Simulation summary

Task: estimate the DFT-LDA result for Hf2Ta2C3 (space group R-3m).
Answer: mass per unit volume 14.27 g/cm3, energy relative to the most stable decomposition products -1 meV/atom and density of states at the Fermi energy 0.22 per eV per atom

Q: What does r²SCAN give for Cu2GeS3 (space group Imm2)?
A: The mass per unit volume is 4.47 g/cm3, the energy relative to the most stable decomposition products is 11 meV/atom and the cohesive energy is 3.83 eV atom⁻¹.
In the lab, Cu2GeS3 (low-temperature) shows a density of 4.46 g/cm³.

Q: What does r²SCAN give for cubic TaRu$_{2}$Zn (space group Fm-3m)?
A: The mass per unit volume is 12.86 g/cm3, the energy relative to the most stable decomposition products is 8 meV/atom, the cohesive energy is 5.88 eV atom⁻¹ and the density of states at the Fermi energy is 0.83 per eV per atom.

Task: estimate the r²SCAN+rVV10 result for hexagonal Au$_{3}$Ta$_{6}$VO$_{19}$ (space group P6$_{3}$/m).
Answer: mass per unit volume 9.93 g/cm3 and cohesive energy 6.67 eV atom⁻¹

Task: estimate the r²SCAN result for half-Heusler TaRuSb.
Answer: mass per unit volume 11.52 g/cm3, energy relative to the most stable decomposition products -131 meV/atom and cohesive energy 6.03 eV atom⁻¹

Q: What does r²SCAN give for tetragonal YSc$_{2}$Pd$_{3}$ (space group P4/mmm)?
A: The mass per unit volume is 7.22 g/cm3, the energy relative to the most stable decomposition products is 19 meV/atom and the density of states at the Fermi energy is 0.63 per eV per atom.

Q: What does r²SCAN+U give for monoclinic chromium metaphosphate (space group Cc)?
A: The mass per unit volume is 3.04 g/cm3 and the energy relative to the most stable decomposition products is 9 meV/atom.

Task: estimate the r²SCAN result for Ca2YO3 (space group Immm).
Answer: mass per unit volume 4.39 g/cm3, energy relative to the most stable decomposition products 97 meV/atom, cohesive energy 5.93 eV atom⁻¹ and density of states at the Fermi energy 0.23 per eV per atom

Q: What does r²SCAN give for Ca3MgSe4 (space group Cmmm)?
A: The mass per unit volume is 3.86 g/cm3, the energy relative to the most stable decomposition products is 30 meV/atom and the cohesive energy is 4.34 eV atom⁻¹.

Task: estimate the r²SCAN result for orthorhombic Mg$_{2}$CoGa$_{3}$ (space group Cmcm).
Answer: mass per unit volume 5.60 g/cm3, energy relative to the most stable decomposition products 27 meV/atom, cohesive energy 2.95 eV atom⁻¹ and density of states at the Fermi energy 0.35 per eV per atom

Task: estimate the r²SCAN result for DyTaO4 (space group P-1).
Answer: mass per unit volume 9.10 g/cm3 and energy relative to the most stable decomposition products 19 meV/atom

Task: estimate the r²SCAN result for rhombohedral Pd$_{3}$Ge$_{4}$ (space group R-3m).
Answer: mass per unit volume 8.31 g/cm3, energy relative to the most stable decomposition products 125 meV/atom, cohesive energy 4.21 eV atom⁻¹ and density of states at the Fermi energy 0.36 per eV per atom

Task: estimate the rev-vdW-DF2 result for trigonal Pb$_{2}$Bi$_{2}$Se$_{5}$ (space group P-3m1).
Answer: mass per unit volume 7.77 g/cm3 and energy relative to the most stable decomposition products 2 meV/atom

Q: What does r²SCAN+U give for tetragonal Y$_{2}$W$_{2}$O$_{7}$ (space group I4$_{1}$/a)?
A: The mass per unit volume is 7.95 g/cm3 and the energy relative to the most stable decomposition products is 46 meV/atom.

Q: What does r²SCAN+rVV10 give for monoclinic In$_{2}$SnSe$_{4}$ (space group C2/m)?
A: The mass per unit volume is 5.85 g/cm3, the energy relative to the most stable decomposition products is 38 meV/atom and the cohesive energy is 3.38 eV atom⁻¹.

Task: estimate the HSE result for Ca2GaSnN (space group P21/m).
Answer: mass per unit volume 4.16 g/cm3 and energy relative to the most stable decomposition products 45 meV/atom

Task: estimate the r²SCAN result for trigonal Li$_{3}$Mg$_{4}$Zn$_{2}$ (space group P-3m1).
Answer: mass per unit volume 2.55 g/cm3, energy relative to the most stable decomposition products 3 meV/atom, cohesive energy 1.74 eV atom⁻¹ and density of states at the Fermi energy 0.29 per eV per atom

Q: What does r²SCAN give for tetragonal MgHfPd (space group P4/nmm)?
A: The mass per unit volume is 9.29 g/cm3, the energy relative to the most stable decomposition products is -16 meV/atom, the cohesive energy is 4.60 eV atom⁻¹ and the density of states at the Fermi energy is 0.52 per eV per atom.

Task: estimate the r²SCAN result for monoclinic NaVO$_{2}$F$_{2}$ (space group P2/c).
Answer: mass per unit volume 3.26 g/cm3, energy relative to the most stable decomposition products -27 meV/atom and cohesive energy 5.02 eV atom⁻¹

Q: What does optB86b-vdW give for hexagonal TaMoSe$_{4}$ (space group P-6m2)?
A: The mass per unit volume is 7.75 g/cm3, the energy relative to the most stable decomposition products is 19 meV/atom and the density of states at the Fermi energy is 0.47 per eV per atom.

Q: What does r²SCAN give for tetragonal Cu$_{12}$Al$_{3}$Si (space group P4/mmm)?
A: The mass per unit volume is 7.59 g/cm3, the energy relative to the most stable decomposition products is 16 meV/atom, the cohesive energy is 4.04 eV atom⁻¹ and the density of states at the Fermi energy is 0.28 per eV per atom.

Q: What does r²SCAN+rVV10 give for cubic ordered In$_{0.75}$Ga$_{0.25}$P (space group P-43m)?
A: The mass per unit volume is 4.65 g/cm3, the energy relative to the most stable decomposition products is 18 meV/atom and the cohesive energy is 3.52 eV atom⁻¹.

Task: estimate the r²SCAN result for monoclinic Ti$_{6}$C$_{5}$ (space group C2/m).
Answer: mass per unit volume 4.72 g/cm3, energy relative to the most stable decomposition products -23 meV/atom, cohesive energy 7.00 eV atom⁻¹ and density of states at the Fermi energy 0.27 per eV per atom

Q: What does r²SCAN give for Cd4Se3S (space group R3m)?
A: The mass per unit volume is 5.34 g/cm3, the energy relative to the most stable decomposition products is 7 meV/atom and the cohesive energy is 2.62 eV atom⁻¹.